First-principles data

CaSnTe2 [P4/mmm] was studied in DFT (PBE), where its net magnetic moment equals 0.00 μB/atom.